Calculated properties

formula, symmetry, case, method, remark, result
CaGaO6SrTa, #82, -, SevenNet-0 (machine-learned potential), -, highest Gamma-point phonon wavenumber of the calculated cell 804.5 cm^-1
CdO4SnZn, #26, "N atom occupying an O lattice site (NO) (site 1 of 4), 6.25% N", PBE, doubtful, max. atomic spin moment m_s 0.603 μ_B